Simulation summary

HeAl8 in Fm-3m, no spin by r2SCAN meta-GGA => atomic volume 15.6 Å3/atom
LaCoSn2 in Cmcm, #63 by r2SCAN+rVV10 => ρ_calc 7.81 g/cm^3, formation energy ΔE_cp relative to the most competing phases 49 meV atom⁻¹, atomisation energy per atom 4.56 eV atom⁻¹, density of states at the Fermi energy 0.55 per eV per atom
UFe2Si2 in I4/mmm, #139 by r2SCAN meta-GGA => formation energy -0.42 eV atom⁻¹
Mn3InC in Pm-3m, #221 by DFT (PBEsol) => ρ_calc 8.44 g/cm^3, density of states at the Fermi energy 0.77 per eV per atom
ScSbO4 in I41md by r2SCAN meta-GGA => magnetic moment per atom 0.00 μB per atom
rock-salt ScC in Fm-3m by r2SCAN+rVV10 => formation energy -0.28 eV atom⁻¹
CN|Si1Ge2Si1|F at +0.5% strain with 4×10¹² electrons per cm² by VASP (PBE, rigid bands) => Stark shift of E_g 7 meV, V_gate -2.74 V, t_CET 2.23 nm
CaY2Cu3Si3 in P-6m2, #187, (0001) surface, another cut by r2SCAN meta-GGA => surface energy γ 1.28 J m⁻²